First-principles data

Crystal	Space group	Method	Remark	Result
PdGaAl	F-43m	PBEsol	without LO-TO splitting	maximum zone-center phonon frequency (no LO-TO splitting) 253 1/cm
GaAl2N2P	Cm, No. 8	r2SCAN	-	hole effective mass mh* harmonically averaged over directions 0.391 m₀
Cd4Al2PNO4	Cm, No. 8	r2SCAN	doubtful	static dielectric constant ε0 11.6
In2Al5Sb7	R3m, No. 160	MACE-MPA-0 (machine-learned potential)	-	bulk modulus B0 47 GPa